Computed values

| Formula | System | Theory | Remark | Result |
|---|---|---|---|---|
| hydroxylated m-HfO2(-111) with 2.3 terminal and 2.3 bridging OH groups per nm² | band of the O-H stretch of weakly hydrogen-bonded OH bonded to Hf (one mode per cell) at the reacting site after the step Mo(CO)6 → Mo(CO)5* + CO, lateral cell size 1.3 nm² | r²SCAN+rVV10 | not checked against measurements; the product may have lower forms | IR intensity per cell with the field normal to the surface 9.1 km/mol |
| β-Si3N4(0001) with 6.0 NH2 and 6.0 NH per nm² | band of the wag of NH2 bonded to Mo (mixed with the Mo-N stretch of NH2 bonded to Mo; one mode per cell) at the reacting site after the step N-MoCl4* + NH3 → N-MoCl3(NH2)* + HCl (earlier: MoCl5 binds at N-H and loses Cl as HCl; one surface proton had also moved), 1.5 nm² cell | DFT (PBEsol) | not checked against measurements; the product may have lower forms; less sure, as it couples to atoms that were held | IR intensity per cell with the field normal to the surface 8.7 km/mol |
| H/Si(100)-(2×1) at 1 ML coverage (one H on each dimerized Si) | band of the bend of CH bonded to two C and Ru (the 5th highest in wavenumber of 6 such; 2 modes per cell) at the reacting site after the step Si-H* + RuCp2 → Si-Ru(C5H5)* + CpH, lateral cell size 1.2 nm² | r²SCAN+rVV10 | not checked against measurements; this method's intensities are noisy on Si and Ge, and weak ones by twofold or more; the product may have lower forms | IR intensity per cell with the field normal to the surface 0.3 km/mol |
| otherwise hydrogen-saturated 2×1 germanium (001) surface | band of the umbrella of GeH3 bonded to Ge (one mode per cell) at the reacting site before the step GeH3* → GeH* + H2(g) (at the two atoms of one dimer (Ge-GeH3 and Ge-H)), lateral cell size 2.6 nm² | DFT (PBEsol) | not checked against measurements; rough, from few k-points | absolute IR intensity A per cell (E ∥ surface, both directions summed) 140 km/mol |
| α-cristobalite SiO2(101) with a single-silanol density of 4.9 nm⁻² | band of the O-H stretch of OH bonded to Hf (the 3rd highest in wavenumber of 3 such; one mode per cell) at the reacting site before the step Hf-O-H* + SiH3(NiPr2) → Hf-O-SiH3* + HNiPr2 (earlier: HfCl4 binds at O-H and loses Cl as HCl, then H2O replaces the grafted group's Cl with OH, releasing HCl (three times)), lateral cell size 1.6 nm² | r²SCAN+rVV10 | not checked against measurements | IR intensity per cell with the field normal to the surface 20 km/mol |
| hydroxylated α-Al2O3(0001), with 15.3 bridging OH per nm² | band of the bend of OH bonded to two Al (the 2nd highest in wavenumber of 4 such; 2 modes per cell) at the reacting site before the step O-H* + O-MoF5* → (O)2MoF4* + HF (earlier: MoF6 binds at O-H and loses F as HF), 1.4 nm² cell | DFT (PBEsol) | not checked against measurements; rough, from few k-points | absolute IR intensity A per cell (E ∥ surface, both directions summed) 530 km/mol |
| clean Si0.75Ge0.25(001)-2×1 | band of the antisymmetric stretch of H bonded to two Si (one mode per cell) at the reacting site after the step Si2H6(g) → Si2H5* + H* (at the two atoms of one dimer (bare Si and bare Si)), lateral cell size 2.4 nm² | DFT (PBEsol) | not checked against measurements; the product may have lower forms; rough, from few k-points | absolute IR intensity A per cell (E ∥ surface, both directions summed) 800 km/mol |